DFT results

crystal; symmetry; system; experimental value; functional; remark; result
MgTe; F-43m; -; -; Boltzmann equation in r²SCAN; -; "proportion of κ_L due to wave-like phonon tunnelling at 300 K (Boltzmann equation, r2SCAN) 0.64 %; r2SCAN Boltzmann-transport lattice thermal conductivity anisotropy (highest/lowest direction) at 300 K 1.00; lowest directional κ_L at 300 K (r2SCAN, phonon BTE) 18.13 W/m·K; average phonon linewidth-to-frequency ratio at 300 K from the Boltzmann transport equation with r2SCAN 0.79 %; BTE-calculated mean phonon thermal conductivity κ_ph at 300 K using the r²SCAN functional 18.13 W/m·K; r2SCAN orientationally averaged lattice thermal conductivity κ_lat for 20 nm grains at 300 K 3.15 W/m·K"
orthorhombic Rb₂BaNb₂O₇; Fmm2, orthorhombic; -; -; HSE06; -; "calculated lowest direct bandgap 3.72 eV; calculated E_gap with SO coupling 3.30 eV"
tetragonal MgPt₇Ge₂(116) surface; I4/mmm, tetragonal; -; -; r2SCAN; -; surface energy σ 1.4 J/m^2
tetragonal Ta₇Mo; P4/mmm, tetragonal; -; -; r²SCAN+rVV10, for the best-conducting or the mean polarisation; above a zero of ε1 at 2.09 eV that is too damped to count; first plasmon energy E_p (best-conducting or mean polarisation) 22.60 eV
tetragonal Li₂ZnSiSe₄; I4̄2m, tetragonal; -; -; r²SCAN+rVV10; or more; m_h* along the heaviest direction 50 m_0
orthorhombic YSc₄O(150) surface; Cmcm, orthorhombic; -; -; r2SCAN; -; surface energy σ 1.2 J/m^2
monoclinic ScV₂O₆; Cm, monoclinic; -; -; r²SCAN+U; -; frequency of the lowest-lying optical mode 118 1/cm
orthorhombic CaZrO₃; -; gap: G0W0; -; the Bethe-Salpeter equation (on r²SCAN's bands); -; "lowest singlet exciton binding energy from the Bethe–Salpeter equation 0.555 eV; energy separation from S_1 to the first bright excitonic state 34 meV; splitting between the lowest singlet and the first non-dark singlet 34 meV; total oscillator strength per unit volume of the lowest-energy bright exciton 1.20 per nm³; oscillator strength of the first bright exciton along its strongest polarization direction 3.6 per nm³; energy of the lowest singlet exciton relative to the lowest triplet 68.4 meV"
Ag2HgGeSeS3; Pc; wavelength: 940, thickness: 600, diameter: 5, bias: 1.2, gap: HSE06, bands: hse06; -; AMSET (on HSE06's bands); -; "μ_n (photodiode) 195.5 cm²/(V s); hole drift mobility in the photodiode 16.2 cm²/(V s)"
zircon-type ScPO₄; I4₁/amd, tetragonal; -; -; r²SCAN with independent particles and HSE06's gap, at long wavelengths; -; "Δn(ω→0) in the IPA 0.097; static refractive index in the independent-particle approximation 1.81"
rhombohedral Ca₄ZnSe₅; R3m, rhombohedral; -; -; r²SCAN+rVV10; -; volume 32 Å^3/atom
ringwoodite (Mg₂SiO₄); -; temperature: 300; Mg2SiO4 (forsterite, Pnma): thermal conductivity = 3.3 W/(m K) (ceramic); HSE06; -; "BTE-calculated κ_latt in the direction of easiest heat flow at 300 K (DFT-HSE06) 30.25 W/m·K; Tr(κ_L)/3 of the isotope-pure crystal at 300 K from the phonon Boltzmann equation with HSE06 31.30 W/m·K; Γ_4ph/Γ_total of heat-carrying modes (300 K, BTE, HSE06) 3.6 %; phonon mean-free-path at a normalised accumulated thermal conductivity of 0.5 at 300 K (Peierls–Boltzmann equation, HSE06) 56.4 nm; lattice thermal conductivity along the a axis at 300 K from the Boltzmann transport equation with HSE06 30.25 W/m·K; κ_L along b at 300 K (BTE, HSE06) 30.25 W/m·K"